Computed values

Q: What does r2SCAN+rVV10 give for a 3-atom Pt cluster on bare RuO2(110) (unreacted with the surface) (remark: this method missed its lab check; the slab's magnetism may be an artefact)?
A: The energy of the heaped or upright form relative to the flat-lying form is 0.50 eV.